DFT results

formula, space group, system, method, calculated energy band gap [eV]
Y5Te(110) slab, "P4/mmm, no. 123", film 10.7 angstroms in thickness, N12, 0.00
Al2Au2Zr, -, "slab model of the (100) surface, around 8 angstroms thick, outermost aluminum swapped out for gallium", DFT-PBEsol, 0.00
TiVC, R3m, -, DFT-PBEsol, 0.00
HfAu2Zn, -, "(110) film, about 9 Å thick, with Sc for the outermost Hf", DFT-PBEsol, 0.00
ZnCd4Se2Te3(010) slab, "Imm2, no. 44", film 6.6 angstroms in thickness, sX-LDA, 1.75
GaCuAu2Sc4, "R-3m, no. 166", -, HSE12s, 0.00
NiMnN2(110) slab, "I-42d, no. 122", film 6.0 angstroms in thickness, DFT-HSE06, 0.00
AlZn4Au5(110) slab, "P4/mmm, no. 123", film 4.5 angstroms in thickness, DFT-HSE06, 0.00
Ga2La5, "C2/c, no. 15", -, mBEEF, 0.00
InGaAl8N10, P4/m, -, DFT (LDA), 2.76
La3Ag2Zn, P4/mmm, "(110) surface, 10.6 Å film", DFT-HSE06, 0.00
AuMoV2(110) slab, "P4/mmm, no. 123", film 4.4 angstroms in thickness, HISS, 0.00